Computed values

When substitutional antimony on the germanium site (site 3 of 6) in ordered Sn0.25Si0.25Ge0.5 (space group Pmm2) (1/16 substitution) is calculated with r²SCAN, the lattice constant a is 4.173 Å, the lattice constant b is 8.304 Å, the cell parameter along the c axis is 11.72 Å, the mean dopant-site bond length (CN = 4) is 2.760 Å and the per-atom volume change ΔV/V0 is 2.121 %.
When Ca substituting for Ba in Ba2LaRuO6 (space group R-3) (1 in 6) is calculated with HSE12 (remark: not the ground state), the calculated widest band gap in the vicinity of the Fermi level is 2.905 eV, the calculated occupied-unoccupied gap is 2.905 eV, the total spin magnetic moment of the cell is 9 μB and the maximum local spin moment is 1.948 μB.
When a neutral vanadium vacancy in ZrTaV4 (space group F-43m) (24-atom supercell, referenced to the pure elements) is calculated with GGA-PBEsol, the ΔEf is 2.29 eV.
We ran r²SCAN on lanthanum polonide (space group Fm-3m) and found that its cell volume per atom is 36.7 Å3/atom.